DFT results

| formula | symmetry | system | theory | remark | result |
|---|---|---|---|---|---|
| a-InGaZnO4 (low density, 5.53 g/cc) | - | In atom (neighbours O at 2.03, 2.11, 2.12, 2.28 and 2.32 Å; nearest metal Ga at 2.98 Å; 2.58 Å from the defect) at an O vacancy (charge +2; the missing O was bonded to 2 In and 2 Zn; nearest metals In at 2.0 Å, Zn at 2.5 Å, In at 2.6 Å, Zn at 3.1 Å and Zn at 3.3 Å) | LAK ΔSCF on r²SCAN geometries | not checked against measurements; a learned potential made the glass; includes a lasting rearrangement of the glass; without the cell's charged background, about 0.2 eV higher per unit of positive charge | In 3d core-level binding energy shift relative to the In average in the defect-free film 0.63 eV |
| dried a-SiO2 with strained, exposed Si sites and 1.4 free OH/nm² | - | butanethiol adsorbed, 1.45 nm² slab cell, gas phase at 10 Pa | transition-state theory on ωB97M-V//r²SCAN+rVV10 | not checked against measurements; one patch of a glass that a learned potential made; the slab has a lower form | log10 of the equilibrium fractional coverage of the molecular (non-dissociated) precursor state at 250 °C, ignoring its reactions -3.7 |
| monoclinic hafnium oxide | P2_1/c | Ta at an interstitial site, spin-polarized, total moment 0 μB at charge state +1 and 1 μB at charge state 0 | HISS | a lower electronic state was found; the carrier changes its orbital on the way; from an extrapolated curve; such barriers missed their lab check, and real ones can be far lower | E_b,n (classical, CC diagram, q = +1 before capture) 0.01 eV |
| NH2NH adsorbed on Ru(0001) precovered with 1.3 (Cp) per nm² | - | 1.59 nm² cell | rev-vdW-DF2 | this method missed its lab check on clean surfaces; the clean surface's cell may differ in width | change in adsorbate binding energy from the clean surface (positive = weakened, negative = strengthened) 0.24 eV |